Computed values

SrAg₂Te₂ [I4/mmm, tetragonal] / rev-vdW-DF2 / calculated VBM–CBM gap 0.3 eV
ScNbF₈ [Amm2, orthorhombic] / HSE06 / calculated VBM–CBM gap 6.1 eV
SnI₃F [Pnma, orthorhombic], at 4.5 GPa / B3PW91 / calculated VBM–CBM gap 1.4 eV
ordered Ta₀.₅Nb₀.₅Pt₂ [P-3m1, trigonal] / HSE06 / calculated VBM–CBM gap 0.0 eV